DFT results

compound, system, theory, remark, result
"H/Ge(111) surface, H-covered everywhere but the reaction site", "reaction F* + H* → HF(g) (recombinative desorption) at two neighbouring top atoms (Ge-F and Sn-H), 1.25 nm² supercell", transition-state theory on HSE06-D3(BJ)//r2SCAN+rVV10, r2SCAN+rVV10 missed its lab check on barriers, "log k (base 10, s⁻¹), 300 °C -1.3; log k (base 10, s⁻¹), 400 °C 0.8; log k (base 10, s⁻¹), 500 °C 2.4"
"amorphous Si2N2O surface bearing 1.7 NH2 groups, 3.4 OH groups and 3.4 NH groups per square nanometer", "etch step (*NH)2(*O)SiF + HF(g) + H2O(g) → (*NH)(*O)SiF2 + *NH2 + H2O(g) (HF breaking the Si-N back bond, with H2O as the proton's relay), initial-state bond distances at the Si site: 1.59 Å to F, 1.64 Å to O, 1.69 and 1.71 Å to N, with the 1.71 Å bond breaking, surface cell of 1.18 nm²", transition-state theory on rev-vdW-DF2//r2SCAN+rVV10, "r2SCAN+rVV10 missed its lab check on barriers; a higher saddle may lie on the way; a proton is already shared or passed in the adsorbed state; its edge-sharing tetrahedra may be unusually reactive; one patch of a glass that a learned potential made; one site of one small amorphous model; the surface is metastable, as it has a lower form", log10 of the rate constant in s⁻¹ for reaction from the adsorbed state at 25 °C -8.7; log10 of the rate constant in s⁻¹ for reaction from the adsorbed state at 250 °C 0.1; log10 of the rate constant in s⁻¹ for reaction from the adsorbed state at 600 °C 4.6
hydroxylated anatase TiO2(001) surface with a terminal OH density of 4.7 nm⁻², "reaction O-H* + O-TiBr3* → (O)2TiBr2* + HBr (later ligand exchange; following O-H* + TiBr4 → O-TiBr3* + HBr; the grafted Ti is bonded to one O and one OH of the surface), 1.28 nm² supercell", transition-state theory on HSE06-D3(BJ)//r2SCAN+rVV10, r2SCAN+rVV10 missed its lab check on barriers, "log k (base 10, s⁻¹), 100 °C 7.0; log k (base 10, s⁻¹), 200 °C 8.2; log k (base 10, s⁻¹), 300 °C 8.9; log k (base 10, s⁻¹), 400 °C 9.4"
non-crystalline SiO2 with 4.1 surface OH per nm², "reaction O-H* + O-Sb(OEt)2* → (O)2Sb(OEt)* + EtOH (later ligand exchange; following O-H* + Sb(OEt)3 → O-Sb(OEt)2* + EtOH; the grafted Sb is bonded to one O of the surface), 1.45 nm² supercell", transition-state theory on rev-vdW-DF2//r2SCAN+rVV10, r2SCAN+rVV10 missed its lab check on barriers; one patch of a glass that a learned potential made; the products lie above the transition state, "log k (base 10, s⁻¹), 100 °C 5.3; log k (base 10, s⁻¹), 200 °C 6.9; log k (base 10, s⁻¹), 300 °C 7.9; log k (base 10, s⁻¹), 400 °C 8.6"